According to AM05+U, a neutral Al-on-W antisite in Al2MnWO8 (space group Cmmm) (48-atom cell) (remark: doubtful: the moment doesn't fit the electron count, so bands are partly filled on this k-mesh) has a net spin moment of the cell of 9.797 μB and a largest spin moment on one atom of 3.050 μB.